First-principles data

r2SCAN+D4 predicts that V4O9 [C2/m] has a formation enthalpy of -2.56 eV atom⁻¹.

r2SCAN+rVV10 predicts that Rb2UO2Cl4·2H2O [P-1] has a formation enthalpy of -1.96 eV atom⁻¹.

r2SCAN meta-GGA gives Ti3W2C4N [P63mc] a formation enthalpy of -0.87 eV atom⁻¹.

r2SCAN meta-GGA predicts that Sc3HgC [Pm-3m] has a formation enthalpy of -0.67 eV atom⁻¹.

r2SCAN meta-GGA predicts that Dy3NiPd [C2/m] has a formation enthalpy of -0.57 eV atom⁻¹.

r2SCAN meta-GGA gives ordered Sr0.5Ca1.5CdO3 [C2/m] a formation enthalpy of -2.52 eV atom⁻¹.

r2SCAN meta-GGA predicts that Er7Os4Ag3 [P4/mmm] has a formation enthalpy of -0.39 eV atom⁻¹.

r2SCAN meta-GGA gives PbNiO2 [Imma] a formation enthalpy of -1.09 eV atom⁻¹.